DFT results

We ran transition-state theory on r²SCAN+rVV10 (no better than guessing on published processes) on the initial uptake of (cyclopentadienyl)tris(dimethylamido)hafnium after the inhibitor aniline (100 Pa; a full layer wherever it stays) on pristine Cu(111) compared to a-SiO2 with a surface OH density of 4.1 per nm² (at 10 Pa precursor) (remark: this method missed its lab check on sticking probabilities; first steps on ideal surfaces, not a film's selectivity; one patch of a glass that a learned potential made; the slab has a lower form; this approach missed its lab check on selectivity; uptake on Cu(111) is rough) and found that its lg of the substrate-to-substrate uptake rate ratio, Cu(111) divided by SiO2, T = 350 °C is -0.8.